First-principles data

| Crystal | System | Theory | Remark | Result |
|---|---|---|---|---|
| non-crystalline SiGeSrOx (Si:Ge:Sr = 51:25:24) | - | r²SCAN | a learned potential made the glass | static dielectric constant ε_0 6.576 |
| non-crystalline SnInSiOx (Sn:In:Si = 80:14:6) | - | r2SCAN+rVV10 | a learned potential made the glass | specific heat capacity in the harmonic approximation at 100 K 0.160 J g⁻¹ K⁻¹; specific heat capacity in the harmonic approximation at 150 K 0.238 J g⁻¹ K⁻¹; specific heat capacity in the harmonic approximation at 200 K 0.299 J g⁻¹ K⁻¹; specific heat capacity in the harmonic approximation at 250 K 0.346 J g⁻¹ K⁻¹; specific heat capacity in the harmonic approximation at 300 K 0.380 J g⁻¹ K⁻¹; specific heat capacity in the harmonic approximation at 400 K 0.425 J g⁻¹ K⁻¹ |
| amorphous La69Hf18Si13 oxide | - | r2SCAN+rVV10 | a learned potential made the glass | density 6.440 g cm⁻³; Young's modulus E 91.597 GPa; average cation coordination 6.396; mean bond distance 2.357 Å; formation energy E_f -3.662 eV atom⁻¹ |
| a-Fe–Nb–Si–B (63 at.% Fe, 7 at.% Nb, 18 at.% Si and 12 at.% B) | - | r²SCAN | a learned potential made the glass | density 6.953 g cm⁻³; average atomic coordination 12.005; mean bond distance 2.527 Å; formation energy E_f -0.077 eV atom⁻¹ |
| a-Co–Hf–Nb–Ta (65 at.% Co, 18 at.% Hf, 10 at.% Nb and 7 at.% Ta) | - | r²SCAN | a learned potential made the glass; this method failed its lab check | κ_lat at T = 300 K 0.55 W m-1 K-1 |
| amorphous As41S59 | - | r2SCAN+rVV10 | a learned potential made the glass | density 3.142 g cm⁻³; Young's modulus E 14.546 GPa; average atomic coordination 2.410; mean bond distance 2.286 Å; formation energy E_f -0.069 eV atom⁻¹ |
| amorphous Ga2O3 | interstitial N, mean over sites | HSE | this method failed its lab check; a learned potential made the glass; often metastable | (-1/-2) double acceptor level above the valence band 3.18 eV; (-1/-2) double acceptor level below the conduction band 0.57 eV |
| non-crystalline TaO (atomic ratio Ta:O = 28.6:71.4) | Ti at the Ta position, site-averaged | HSE | this method failed its lab check; a learned potential made the glass; only 1 of 6 sites gave a value | effective correlation energy U_eff at q = -2 1.02 eV |
| non-crystalline AlMgSiOx (Al:Mg:Si = 68:22:10) | - | r2SCAN+rVV10 | a learned potential made the glass | Cahill–Pohl κ_min at 300 K 1.4 W m-1 K-1; Cahill–Pohl κ_min in the high-temperature limit 1.8 W m-1 K-1; longitudinal sound velocity 7.50 km/s; transverse sound velocity 4.20 km/s |
| non-crystalline Si₀.₇₆₇C₀.₂₃₃:H (27 at.% H, 2.148 g/cc) | - | r2SCAN+rVV10 | a learned potential made the glass | Young's modulus E 100.367 GPa; mean bond distance 2.170 Å; formation energy E_f 0.171 eV atom⁻¹; pressure (−Tr(σ)/3) 0.027 GPa |
| non-crystalline Ge–As–Sb–S (21 at.% Ge, 14 at.% As, 27 at.% Sb and 38 at.% S) | - | r2SCAN with HSE06's shift | a learned potential made the glass | n(1550 nm) 3.589 |
| amorphous Ge21Ga7S42.5Te29.5 | - | HSE | a learned potential made the glass | calculated band gap E_g excluding band-tail states 1.885 eV |
| non-crystalline SiMgOx (Si:Mg = 94:6) | - | r²SCAN | a learned potential made the glass | calculated bandgap energy with band tails included 5.016 eV |
| amorphous Zn50Ge30In20 oxide | - | r2SCAN+rVV10 | a learned potential made the glass; this method failed its lab check; its conductivities tend to be low | Allen-Feldman thermal conductivity at 100 K 0.413 W m-1 K-1; Allen-Feldman thermal conductivity at 150 K 0.522 W m-1 K-1; Allen-Feldman thermal conductivity at 200 K 0.592 W m-1 K-1; Allen-Feldman thermal conductivity at 250 K 0.639 W m-1 K-1; Allen-Feldman thermal conductivity at 400 K 0.711 W m-1 K-1; Allen-Feldman thermal conductivity at 500 K 0.733 W m-1 K-1 |
| non-crystalline SiAlTiOx (Si:Al:Ti = 59:25:16) | - | r2SCAN with HSE06's shift | a learned potential made the glass | calculated band gap energy by the Tauc method 4.760 eV; n(633 nm) 1.651 |
| non-crystalline AlSiOx (Al:Si = 52:48) | - | r2SCAN+rVV10 | a learned potential made the glass | Cahill–Pohl κ_min at 300 K 1.2 W m-1 K-1; Cahill–Pohl κ_min in the high-temperature limit 1.4 W m-1 K-1; longitudinal sound velocity 6.55 km/s; transverse sound velocity 3.76 km/s |